Calculated properties

## tetragonal V₃W₂Al (P4/mmm, tetragonal), (1 1 0) surface plane, 8.8 Å thick layer
HSE06 results
electron work function: 4.96 eV

## triclinic Ga₇BAs₄Sb₄ (P1, triclinic), neutral As-on-Sb antisite defect (site 2 of 4), 32 atoms/cell
r²SCAN results
avg. 1NN radial relaxation around the defect (+ outward, − inward): -0.126 Å
maximum host-atom displacement Δr_max: 0.140 Å

## hexagonal CsZnAs (P6̄m2, hexagonal), (112̄0) surface plane, 10.6 Å thick layer
PET-OMat-S (machine-learned potential) results
specific surface energy: 0.23 J m⁻²

## tetragonal CsCdAs (P4/nmm, tetragonal), (1 0 0) surface plane, 13.8 Å thick layer
HSE06 results
mean distance to the closest neighbouring atom: 3.031 Å
slab thickness between the outermost nuclei: 12.29 Å
minimum distance between any two atoms: 2.637 Å

## tetragonal BaMgLaRuO₆ (I4̄, tetragonal), Ba-site Rb, 1/4 substitution
r2SCAN+rVV10 results
remark: not the ground state
ΔE_sub: 4.59 eV

## triclinic Cu₅Si₂S₇ (P1, triclinic)
vdW-DF2 results
density of states within about 0.4 eV of the Fermi energy: 0.425 states/eV per atom

## cubic AgCu₄In (F4̄3m, cubic), neutral Ag vacancy, 24 atoms per supercell, pure elements as reference
HSE06 results
remark: doubtful: it includes the strain energy of another functional's geometry
formation energy: 0.90 eV

## BaCuSi (P213)
SCAN+rVV10 results
density of states within about 0.4 eV of the Fermi energy: 0.534 states/eV per atom

## monoclinic Mg₂CdSe₃ (Cc, monoclinic)
PBEsol results
computed bandgap: 1.80 eV

## tetragonal SnGeSi₆ (P4̄2m, tetragonal)
SCAN results
cell volume per atom: 22.0 Å³/atom

## AgAuPdSn (P3m1), (11-20) surface, 6.2 Å film
HSE03 results
remark: doubtful: it includes the strain energy of another functional's geometry
specific surface energy: 0.68 J m⁻²

## monoclinic TiTaO₄ (P2₁/c, monoclinic), neutral Ti vacancy, 36 atoms per supercell, pure elements as reference
PBEsol results
formation energy: 2.79 eV

## orthorhombic GeSiCSn (I2₁2₁2₁, orthorhombic), C-site N, 1/8 substitution
SevenNet-0 (machine-learned potential) results
ΔE_sub: -1.57 eV

## Hf4O (R-3), neutral Hf vacancy (13-fold site), 30-atom cell
HSE06 results
computed HOMO-LUMO gap: 0.000 eV

## tetragonal Cr₄Ga (I4/m, tetragonal)
LDA results
density of states within about 0.2 eV of the Fermi energy: 0.720 states/eV per atom

## tetragonal cadmium carbodiimide (CdCN₂) (I4̄2d, tetragonal), (1 1 0) surface plane, 10.3 Å thick layer
WC results
ionization energy: 5.92 eV

## orthorhombic MnFe₂Co₂ (Fmmm, orthorhombic), (0 1 0) surface plane, 7.9 Å thick layer
MACE-MPA-0 (machine-learned potential) results
specific surface energy: 2.39 J m⁻²

## Ti2BN (Cmcm)
SevenNet-l3i5 (machine-learned potential) results
enthalpy of formation: -1.38 eV per atom

## A-site-ordered perovskite YCr₄Cu₃O₁₂, neutral Cr vacancy, 40 atoms/cell
r²SCAN results
remark: doubtful
avg. 1NN radial relaxation around the defect (+ outward, − inward): 0.187 Å
maximum host-atom displacement Δr_max: 0.221 Å

## orthorhombic CoNi₃Si₈ (Cmmm, orthorhombic), neutral native Si interstitial, 24 atoms per supercell, pure elements as reference
LAK results
remark: doubtful: it includes the strain energy of another functional's geometry
formation energy: 5.32 eV

## trirutile-type nickel tantalate, Ni-site Al, 1/4 substitution
PBEsol+DMFT results
largest local d moment surviving at long times in the paramagnet: 1.856 μ_B
largest unscreened (instantaneous) d-shell local moment: 1.903 μ_B

## monoclinic BaSr₄O₅ (C2/m, monoclinic)
HSE06 results
lattice parameter a: 12.28 Å
unit-cell edge length b: 3.693 Å
lattice parameter c: 9.081 Å
crystal density: 5.264 g/cm³
mean distance to the closest neighbouring atom: 2.549 Å
cell angle beta (conventional cell): 119.5 degrees

## Co2N (Pnnm), (100) surface, 10.6 Å film
LDA results
remark: doubtful: the average over energy may be far from the value at the Fermi level itself, and can even change the other way
density of states within about 0.2 eV of the Fermi energy: 0.969 states/eV per atom

## La2NiGa10 (I4/mmm)
r²SCAN results
density of states within about 0.4 eV of the Fermi energy: 0.218 states/eV per atom

## monoclinic GaAlAsSb (Cm, monoclinic), (0 1 0) surface plane, 10.6 Å thick layer
r²SCAN results
mean distance to the closest neighbouring atom: 2.597 Å
slab thickness between the outermost nuclei: 8.797 Å
minimum distance between any two atoms: 2.531 Å

## tetragonal MgAuCu₂ (I4/mmm, tetragonal)
r2SCAN+SOC results
density of states within about 0.2 eV of the Fermi energy: 0.285 states/eV per atom
mean Fermi velocity ⟨v_F⟩: 10.92 10⁵ m/s

## trigonal Hf₂PdNi₃Al₂ (P3m1, trigonal), neutral Hf-on-Pd antisite defect, 32 atoms/cell
mBEEF results
density of states within about 0.4 eV of the Fermi energy: 0.546 states/eV per atom

## tetragonal Li₄UO₅ (I4/m, tetragonal), (1 1 0) surface plane, 9.5 Å thick layer
PBEsol results
ionization energy: 5.44 eV

## trigonal ScCuGe (P31m, trigonal), Ge-site Sn (next to 3 Cu and 6 Sc), 1/9 substitution
HSE06 results
density of states within about 0.4 eV of the Fermi energy: 0.128 states/eV per atom

## triclinic Li₅CuO₄ (P1̄, triclinic)
r²SCAN results
remark: doubtful
effective mass of electrons: 1.45 mₑ

## trigonal TlGeSbBr₆ (P312, trigonal), neutral Br vacancy, 27 atoms/cell
PBEsol results
net spin magnetization integrated over the cell: 1 μ_B
largest local spin magnetic moment μ_spin: 0.348 μ_B

## rhombohedral Li₂MgCoF₆ (R3, rhombohedral), neutral Li vacancy (3-fold site), 40 atoms/cell
LDA+U results
net spin magnetization integrated over the cell: 13 μ_B
largest local spin magnetic moment μ_spin: 2.914 μ_B